Calculated properties

Compound	Space group	Theory	Remark	Energy of mixing from SiC and SiGe in the P63mc structure [meV/atom]
Si6Ge5C	P31m	AM05	doubtful: it includes the strain energy of another functional's geometry	104.7